| formula | system | functional | remark | gallium-69 contact hyperfine constant [MHz] | b(⁶⁹Ga) (axial hf term, A∥ = a + 2b) [MHz] |
|---|---|---|---|---|---|
| GaN | complex formed by iron on the gallium site and calcium on the gallium site, charge -1, spin 5/2, about Cs symmetry, nucleus: Ga with 4 N at 1.94 to 1.95 Å, 3.15 Å from the atom with the most spin, mean of 2 alike | r2SCAN on HSE06 geometries | the isotropic part lacks core polarization; in a test radical the isotropic part was over 25% off the all-electron value | 7.45 | 0.89 |